Calculations on monoclinic CdGePSb (Cc) (P1 order with 67% unlike pairs) with PBE0 (remark: doubtful: it includes the strain energy of another functional's geometry) yield an energy relative to the I212121 order of -28.85 meV/atom.